Computed values

* Sr2MgSbO6 (#148): r²SCAN formation energy -2.48 eV per atom
* Y6Sn2BiTe3 (#12): r2SCAN+rVV10 elastic constant (C46) -8.6 GPa
* CsCuZrTe2S (Cmcm): r2SCAN+rVV10 nearest neighbours (Cu–S) 2.33 Å, nearest neighbours (Cu–Te) 2.57 Å, nearest neighbours (Zr–S) 2.67 Å, nearest neighbours (Cs–Te) 3.57 Å
* Y2Pd3ZnGe4 (#115): r²SCAN absorption of a small sphere in water (400 to 700 nm) 18 μm²/μm³, absorption of a small sphere in water (700 to 1350 nm) 7.1 μm²/μm³
* Sr2Pt4In3Sb (#115): r²SCAN resistivity times mean free path along worst axis 65.0 ×10⁻¹⁶ Ω m²
* KGe(CO3)(PO4) (#4): HSE06 theoretical least direct gap 6.32 eV, theoretical band gap with spin-orbit coupling 6.29 eV
* Dy2Te5O13 (#2): r2SCAN+rVV10 hole mass (at 9° from [101]) 1.2 m_e, hole mass (at 9° from the normal to the ac plane) 4.3 m_e, hole mass (at 21° from [10−1]) 5.6 m_e
* InAlF6 (#163): r²SCAN bulk modulus 47 GPa
* KAgCO3 (potassium silver carbonate) (#73): r²SCAN gap slope with pressure 16.3 meV/GPa, theoretical gap slope with log volume -0.59 eV, theoretical least direct gap slope with log volume -0.74 eV, hydrostatic bulk modulus 36.5 GPa
* Co2S3 (P21/m): r²SCAN energy above hull 59 meV/atom, cohesive energy 4.12 eV/atom, density 4.75 g/cm³ [lab value: Co2S3 (cubic): density = 4.8 g/cm³ (298 K)]
* KNpSnBr6 (P-31c): r2SCAN+rVV10 volume 37.3 Å³ per atom
* Li2Mn5(PO4)4 (#2): r2SCAN+U field gradient Vzz (Li) 0.166 ×10²¹ V/m², field gradient's asymmetry (Li) 0.32, quadrupole coupling size (Li) 0.161 MHz, highest NQR line (Li) 0.082 MHz
* Na2Ag2CaBr6 (#12): r2SCAN+rVV10 mean Bader charge (Na) 0.87 e, mean Bader charge (Ag) 0.54 e, mean Bader charge (Ca) 1.56 e, mean Bader charge (Br) -0.73 e
* Ba2FeScAsO3 (#129): r²SCAN field gradient Vzz (As) 1.46 ×10²¹ V/m², field gradient's asymmetry (As) 0.05, quadrupole coupling size (As) 11.0 MHz, highest NQR line (As) 5.48 MHz
* Ba(NH3)(BH4)2 (Pnma): r2SCAN + SOC valence spin splitting 0.00 meV, valence spin splitting coefficient α 0.00 eV Å, conduction spin splitting 0.00 meV, conduction spin splitting coefficient α 0.00 eV Å
* Tl2MnCl3F (#71): r2SCAN+U+rVV10 formation energy -1.64 eV per atom
* Y3Pd2 (P4/mbm): r²SCAN states at the Fermi level 0.68 per eV per atom
* Ca2BiSb2 (P4/mbm): r2SCAN+rVV10 permittivity at 633 nm (ε1) -4.2, permittivity at 633 nm (ε2) 19
* Ru2AlP (#123): r²SCAN mean Bader basin volume (Ru) 17.0 Å³, mean Bader basin volume (Al) 5.0 Å³, mean Bader basin volume (P) 11.8 Å³
* LiAl(SO4)2 (lithium aluminum sulfate) (#12): HSE06 theoretical least direct gap 8.19 eV, theoretical band gap with spin-orbit coupling 7.92 eV
* SrAuSn (#12): r²SCAN interband ε2 (0.5 eV) 19, interband ε2 (0.75 eV) 21, interband ε2 (1 eV) 23, interband ε2 (1.25 eV) 20, interband ε2 (1.5 eV) 17, interband ε2 (2 eV) 19
* WFeNiIr (#119): r²SCAN site moments (W) -0.23 μB, site moments (Fe) 2.78 μB, site moments (Ni) 0.18 μB, site moments (Ir) 0.13 μB
* monoclinic barium bismuthate (#12): r²SCAN bulk over shear modulus 2.58, longitudinal sound speed 4.78 km/s, transverse sound speed 2.42 km/s, mean sound speed 2.71 km/s, Debye temperature 317 K, minimum lattice thermal conductivity 0.82 W/(m K)
* Ba5Tm8Zn4O21 (#87): r²SCAN hole mass (in the ab plane) 6.0 m_e, hole mass (along c) 0.58 m_e